Simulation summary

PBEsol gives trigonal Pt₄AlTlP₃I₃ (P3m1) (remark: doubtful: the cell and its end members may not have kept one structure) an energy of mixing from Pt4Tl2P3I3 and Pt4Al2P3I3 in the P3m1 structure of 33.36 meV/atom.